Simulation summary

Calculations on diffusion of the O self-interstitial along the Σ13 (510)[001] symmetric tilt grain boundary in rock-salt MgO (charge 0) with PBEsol (remark: the same calculation in r2SCAN missed its lab check; not relaxed in its magnetic state) yield a segregation energy relative to the same defect in bulk MgO (negative = favourable) of -2.03 eV.